Calculated properties

formula & space group & functional & remark & absorption edge at α = 10 μm⁻¹ [eV] & optical reflectance for 589 nm light [%] & n at 589 nm & k (589 nm) & n at 193 nm & k (193 nm) \\
\hline
MnSO4 & C2/c & PBEsol & not the ground state & 4.409 & 8.176 & 1.801 & 0.000 & 2.082 & 0.574 \\
K2CaPbBr6 & Fm-3m & MGGAC & - & 4.865 & 7.496 & 1.754 & 0.000 & 2.196 & 0.486 \\